{"compound": "O vacancy with 2 added H atoms near the amorphous La2O3/amorphous SiO2 interface", "system": "1.6 angstroms inside the SiO2 (amorphous) from interface 1", "method": "TASK", "remark": "one site in one model; one charge is only metastable; the same calculation in HSE06 missed its lab check", "(+1/0) charge transition level above the a-La2O3 VBM [eV]": -0.52}